Within r2SCAN+rVV10, SnS-structured monolayer GeSe (at +4% biaxial strain, uniform polarization reversal at fixed lattice, s is the path length over all atoms) (remark: not checked against measurements) is found to have a metal-atom polar displacement along the armchair axis (s = 0.21 Å) of 0.61 Å, a metal-atom polar displacement along the armchair axis (s = 0.5 Å) of 0.44 Å, a metal-atom polar displacement along the armchair axis (s = 0.74 Å) of 0.26 Å, a metal-atom polar displacement along the armchair axis (s = 1.09 Å) of 0.07 Å and a metal-atom polar displacement along the armchair axis (s = 1.4 Å) of 0.00 Å.

An O atom (of a hydroxyl; neighbours Ga at 1.89 Å (which has 5 O), Ga at 1.94 Å (3 O); H at 0.970 Å; 0.97 Å from the defect) at interstitial H (charge -1; as a hydroxyl; nearest metals Ga at 2.4 Å, Ga at 2.4 Å, Zn at 2.9 Å, Ga at 2.9 Å and Ga at 3.3 Å) in amorphous GaZnO_x (Ga/Zn = 5/1) was studied in r2SCAN (remark: such values missed their lab check; a learned potential made the glass; metals trap two of the electrons, and in HSE06 such forms are almost never as stable as charge +1), where its C_Q(¹⁷O) equals 7.90 MHz and its electric field gradient asymmetry parameter equals 0.76.

Within rev-vdW-DF2, CHCHCCHCH on the silicon-terminated (021) surface of C49-phase TiSi<sub>2</sub> (lattice parameters a < c < b) is found to have a net atoms-in-molecules (AIM) charge of the adsorbate of -2.73 e, a work function shift on adsorption at 1 adsorbate per 1.36 nm² of -0.43 eV and an upper end of the adsorbate's harmonic vibrational spectrum of 3019 cm⁻¹.

gaseous Zr(OH) was studied in ωB97M(2)//PBE0-D3(BJ), where its energy of the quartet relative to the doublet equals 30.7 kJ/mol.

C2H6 adsorbed on Al-terminated Al3Ta(110) was studied in RPBE//rev-vdW-DF2 (remark: the same calculation in rev-vdW-DF2 missed its lab check), where its adsorption energy E<sub>ads</sub> (negative = bound) equals 0.08 eV and its E<sub>form</sub> using CH<sub>4</sub> gas and H<sub>2</sub> gas as references equals 0.91 eV.

the gas-phase reaction Ta((CH3)3CN)(N(CH3)2)3 → Ta((CH3)3CN)(CH3NCH2)(N(CH3)2) + HN(CH3)2 was studied in CCSD(T)//PBE0-D3(BJ) (remark: not checked against measurements), where its ΔH_298K of reaction equals 263.9 kJ mol⁻¹.

a slab model of the monoclinic Hf<sub>0.5</sub>Zr<sub>0.5</sub>O<sub>2</sub> (-111) surface (P21/c, free-standing, 5 cation layers) (Hf and Zr in alternate planes, with 2 H2O taken up on each face per 44 Å² cell) was studied in r2SCAN+rVV10 (remark: not checked against measurements; sensitive to the arrangement of H), where its mean d(M–O_3c) on the higher-E<sub>vac</sub> face equals 2.13 Å, its mean atoms-in-molecules (AIM) charge per O atom bonded to 3 cations at the face whose vacuum level lies higher equals -1.32 e, its mean d(M–O_4c) on the higher-E<sub>vac</sub> face equals 2.18 Å, its mean atoms-in-molecules (AIM) charge per O atom bonded to 4 cations at the face whose vacuum level lies higher equals -1.36 e, its average bond distance d<sub>avg</sub> on the higher-vacuum-level face for OH coordinated by 1 cation equals 2.09 Å and its atoms-in-molecules (AIM) charge averaged over OH species bonded to 1 cation on the face with the higher-lying vacuum level equals -0.69 e.

gaseous SiClBr2I⁻ (doublet, anion of: dibromochloroiodosilane) was studied in ωB97X-D3(BJ), where its Si partial atomic charge (Hirshfeld) equals 0.12 e, its Cl partial atomic charge (Hirshfeld) equals -0.21 e, its Hirshfeld q<sub>min</sub>(Br) equals -0.31 e, its max. Hirshfeld charge on one Br atom equals -0.23 e, its I partial atomic charge (Hirshfeld) equals -0.37 e and its Hirshfeld spin density on Si equals 0.39.

Within transition-state theory on rev-vdW-DF2//r2SCAN+rVV10, MoO2Cl2 adsorbed on a full inhibitor layer of pyrrole (bound by pyrrole → C4H4N* + ½ H2; 4.6 per nm²), less one molecule per cell, on bare Mo(110) (1.54 nm² cell) (remark: not checked against measurements; the inhibitors move aside, over an unknown barrier; with estimated vibrations) is found to have a molecular desorption activation energy from the local Arrhenius slope at 400 °C of 3.85 eV, a log10 of the molecular desorption rate constant in s⁻¹ at 250 °C of -18.9, a log10 of the molecular desorption rate constant in s⁻¹ at 400 °C of -10.6 and a log10 of the molecular desorption rate constant in s⁻¹ at 550 °C of -5.4.

an N dangling bond (backed by two Si and one Ga) near the interface of Si<sub>3</sub>N<sub>4</sub> on the polar faces of Al<sub>0.25</sub>Ga<sub>0.75</sub>N (1.5 Å into the amorphous Si3N4 from interface 1, the metal face, (0001), of Al0.25Ga0.75N against Si3N4, total charge 0, reaction: N• + H2 → N-H + H) was studied in HSE06 (remark: one path at one site in one model; the bonds that change differ from those named; the released atom ends up bonded, not free; more than one step, with one saddle converged; not checked against measurements), where its activation energy of the reverse reaction equals 2.63 eV.

Within r2SCAN+rVV10, an N atom (in C3H11AlN; bonded to 3 C and Al) of reacted AlH3(NMe3) (split into C3H11AlN (on Cu) and H (on Cu)) on clean (111) surface of copper (coverage 1.14 per nm²) (remark: other products may be lower) is found to have a bonded N–C distance of 1.48 Å, a bonded N–Al distance of 2.07 Å and a z coordinate relative to the highest non-hydrogen atom of the slab without adsorbate of 3.6 Å.

Within optB88-vdW//r2SCAN+rVV10, WCl5 adsorbed on bare cobalt(0001) (0.84 nm² cell) (remark: not checked against measurements; its electronic state is in doubt) is found to have a molecular ΔE<sub>ads</sub> (negative for binding) of -3.70 eV.

Within r2SCAN+rVV10, polar orthorhombic (Pca21) Hf<sub>0.5</sub>Zr<sub>0.5</sub>O<sub>2</sub> with Si on 6.25% of the cation sites (stress-free, one quasi-random Hf15Zr15Si2O64 cell) is found to have a mean Bader charge on Si atoms of 3.30 e, a mean Bader charge on Hf atoms of 2.73 e, a mean Bader charge on Zr atoms of 2.69 e and a mean Bader charge on O atoms of -1.37 e.

the formation of [Ga(H<sub>2</sub>NSO<sub>3</sub>)(H<sub>2</sub>O)<sub>5</sub>]²⁺ from [Ga(H<sub>2</sub>O)<sub>6</sub>]³⁺ and H<sub>2</sub>NSO<sub>3</sub>⁻ in aqueous solution with release of H<sub>2</sub>O (ligand, in any protonation state: sulfamate) was studied in r2SCAN-D4/SMD//B3LYP-D4 with 12 explicit outer waters (remark: the same calculation in ωB97M-V/SMD missed its lab check; the method's mean absolute error on like measurements is 1.9 log units), where its lg K for complex formation at 25 °C equals -0.6.

Within r2SCAN, a W atom (bonded to 1 O at 2.25 Å, 8 W at 2.60 to 3.35 Å and 1 Hf at 3.37 Å; in the electrode's outer plane that the polarization points towards) in a stack of orthorhombic-phase Hf<sub>0.5</sub>Zr<sub>0.5</sub>O<sub>2</sub> layer contacted on both sides by tungsten (001) (remark: one small model of the interface) is found to have a ground-state net Bader charge on the tungsten atom of -0.11 e.

the asymmetric 68° grain boundary (1 -3 10)/(1 -1 -6) in Os2Al3-type Ru2Al3 was studied in r2SCAN (remark: a lower structure may exist), where its excess volume per unit area equals 0.32 Å, its shortest Al–Al interatomic distance equals 2.38 Å, its d<sub>min</sub>(Al-Ru) equals 2.32 Å and its shortest Ru–Ru interatomic distance equals 2.58 Å.

the cleavage of the Ge–O bond by H<sub>2</sub>O<sub>2</sub> (O–O bond retained) in water for the GeH<sub>2</sub>(SiH<sub>3</sub>)-OH cluster model of SiGe (3 further explicit waters, etchant at 1 mol/L, associative path) was studied in LC-ωPBE-D3(BJ)/SMD//B3LYP-D4 (remark: this method missed its lab check), where its ΔG‡ at 25 °C (maximum rise in G from the reactants or any prior minimum) equals 93.1 kJ mol⁻¹ and its log10 of the pseudo-first-order Eyring rate constant per bond in s⁻¹ at 25 °C and 1 mol/L etchant equals -3.5.

the splitting of surface-bound Mo(NH<sub>3</sub>)Cl into surface-bound Mo(NH<sub>2</sub>)Cl and one hydrogen adatom on the (001) face of beta-Mo<sub>2</sub>N terminated by molybdenum and nitrogen was studied in optB88-vdW//rev-vdW-DF2 (remark: the same calculation in rev-vdW-DF2 missed its lab check), where its energy barrier for the surface reaction from the adsorbed initial state equals 0.67 eV.

An In atom (with a share of the trapped electrons; neighbours O at 2.12, 2.12, 2.23, 2.33 and 2.64 Å; nearest metal In at 2.78 Å; 3.52 Å from the defect) at interstitial H (charge -1; as a hydroxyl; nearest metals Zn at 2.5 Å, Ga at 2.5 Å, Zn at 2.5 Å, In at 2.6 Å and In at 2.8 Å) in amorphous In-Ga-Zn-O (In:Ga:Zn = 3:1:1) was studied in r2SCAN (remark: such values missed their lab check, which had only other elements; a learned potential made the glass; it may ionize in a larger cell; metals trap two of the electrons, and in HSE06 such forms are almost never as stable as charge +1; includes a lasting rearrangement of the glass), where its ¹¹⁵In quadrupole coupling C_Q (eQV_zz/h) equals -251 MHz and its electric field gradient asymmetry parameter equals 0.35.

Within HSE06 (partly with r2SCAN force constants) + T-matrix and Boltzmann transport, lanthanum incorporated on the hafnium sublattice in baddeleyite-type hafnium dioxide (charge -1, no free-carrier scattering, 1e20 defects/cm³) (remark: the same calculation in r2SCAN missed its lab check on dopants that give free carriers; the defect's scattering is probably a little low; the host's anharmonic force constants fit less well than usual) is found to have an average phonon-defect scattering rate at 1.5 THz due to force-constant changes only of 4.7 ns⁻¹, an average phonon-defect scattering rate at 2 THz due to force-constant changes only of 20 ns⁻¹, an average phonon-defect scattering rate at 3 THz due to force-constant changes only of 65 ns⁻¹, an average phonon-defect scattering rate at 4 THz due to force-constant changes only of 65 ns⁻¹, an average phonon-defect scattering rate at 6 THz due to force-constant changes only of 71 ns⁻¹ and an average phonon-defect scattering rate at 8 THz due to force-constant changes only of 100 ns⁻¹.

aqueous [InF6]³⁻ (octahedral, singlet) was studied in ωB97M-V/SMD//B3LYP-D4 with no outer waters, where its partial charge on In from IAO population analysis equals 1.61 e and its mean IAO partial charge on the F ligands equals -0.77 e.

H on S's site in free-standing monolayer 2H-MoS2 was studied in rev-vdW-DF2 (remark: not checked against measurements), where its neutral formation energy from H<sub>2</sub> gas and α-S equals 2.61 eV.

the gas-phase dissociative ionization e⁻ + GeMe2Cl → GeMeCl⁺ + CH3 + 2 e⁻ was studied in B2GP-PLYP-D3(BJ)//ωB97X-D3(BJ) (remark: not checked against measurements), where its minimum energy thermochemically required for the reaction at 0 K equals 10.44 eV.

CaCu5-type LaCu<sub>5</sub> (r2SCAN structure) was studied in PBEsol + Boltzmann transport with a constant mean free path (remark: the same calculation in r2SCAN missed its lab check; a component's sign depends on the scattering that is assumed; so anisotropic that a polycrystal's value can lie far from the mean), where its low-field Hall coefficient R<sub>0</sub> for H ∥ a at T = 295 K equals -0.639 ×10⁻¹⁰ m³/C, its low-field ordinary Hall coefficient R<sub>H</sub> at 295 K for B ∥ c equals -7.73 ×10⁻¹⁰ m³/C and its direction-averaged ordinary low-field Hall coefficient R<sub>H</sub> at 295 K (negative for electrons) equals -3.00 ×10⁻¹⁰ m³/C.

the gas-phase oxidative addition Rh(C2H4)(acac) + CH3CH2I → Rh(C2H4)(C2H5)(acac)I (acac: acetylacetonate) was studied in r2SCAN-D4//ωB97X-D3(BJ) (remark: the same calculation in ωB97M-V missed its lab check on transition metals' reaction enthalpies), where its 298 K reaction enthalpy equals -174.9 kJ mol⁻¹.

An unsupported 0.23-nm-thick nanosheet with (100) faces, made of ZrN (zirconium mononitride) (space group Fm-3m) (1 atomic layer) was studied in PBEsol on rescaled r2SCAN geometries (remark: this method missed its lab check on elements' work functions), where its electron work function equals 3.82 eV.

Within r2SCAN+rVV10, a slab model of the monoclinic ZrO<sub>2</sub> (111) surface (P21/c, free-standing, 5 cation layers) (with 2 H2O taken up on each face per 49 Å² cell) (remark: not checked against measurements) is found to have a relative change in interlayer spacing from the bulk value for cation layers 1 and 2 (layer 1 at the surface, mean of the two faces) of 0.3 % and a relative change in interlayer spacing from the bulk value for cation layers 2 and 3 (layer 1 at the surface, mean of the two faces) of 0.2 %.

Within HSE06 + Boltzmann transport with a constant mean free path, YCu2Si2 (space group I4/mmm) (r2SCAN structure) (remark: the same calculation in r2SCAN missed its lab check) is found to have an apparent carrier density 1/(e·abs(⟨R<sub>H</sub>⟩)) at 295 K of 1.84 ×10²² cm⁻³ and a 295 K Hall mobility per nm of MFP of 2.06 cm2/V·s.

The adsorbed product of the step O-HfCl3* + H2Se → O-HfCl2(SeH)* + HCl (earlier: HfCl4 binds at O-H and loses Cl as HCl) on α-cristobalite SiO2(101) with 4.9 single silanols per nm² (coverage 0.61 per nm²) was studied in r2SCAN on r2SCAN+rVV10 geometries (remark: the product may have lower forms), where its adsorption-induced vacuum level shift ΔE<sub>vac</sub> (relative to the surface without adsorbate) equals 0.46 eV.

Sr-doped polar orthorhombic Hf<sub>0.5</sub>Zr<sub>0.5</sub>O<sub>2</sub> (Pca2₁) with Sr on 6.25% of cation sites and charge-compensating vacancies on 3.12% of O sites ((001) film at -2% biaxial strain, one quasi-random Hf15Zr15Sr2O62 cell, single domain, axis 1 the long one and 3 along the polarization as counted from fluorite) was studied in r2SCAN (remark: not checked against measurements), where its e<sub>31</sub> equals -0.70 C m⁻², its e<sub>32</sub> equals -1.92 C m⁻², its e<sub>15</sub> equals -0.09 C m⁻² and its e<sub>24</sub> equals 0.62 C m⁻².

the gas-phase dissociation SnH(OMe)3 → Sn(OMe)3 + H was studied in B2GP-PLYP-D3(BJ)//ωB97X-D3(BJ) (remark: not checked against measurements), where its bond cleavage energy at 0 K equals 2.89 eV.

Within r2SCAN, Ir1 Mg3 (space group P6<sub>3</sub>cm) (r2SCAN structure) is found to have an average carrier speed at the Fermi level of 7.03 ×10⁵ m/s.